Computed values

Crystal & Space group & Method & Cohesive energy per atom with spin-orbit coupling (SOC) [eV atom⁻¹] \\
\hline
YScIrO$_{6}$ & P-31c, trigonal & r²SCAN & 5.97 \\
CaWON$_{2}$ & P1, triclinic & r²SCAN & 6.00 \\
ZnPtO$_{3}$ & R-3, rhombohedral & r²SCAN & 4.06 \\
Rb$_{4}$IrO$_{4}$ & I4/m, tetragonal & r²SCAN & 3.65 \\
TiNiIrZn & F-43m & r²SCAN & 4.85 \\
copper(II) tantalate (CuTa$_{2}$O$_{6}$) & Imm2, orthorhombic & r²SCAN & 6.50 \\
iridium diphosphide (IrP$_{2}$) & P2$_{1}$/c, monoclinic & r²SCAN & 5.21 \\
Ca$_{2}$ZnOsO$_{6}$ & P2$_{1}$/c, monoclinic & r²SCAN & 5.21 \\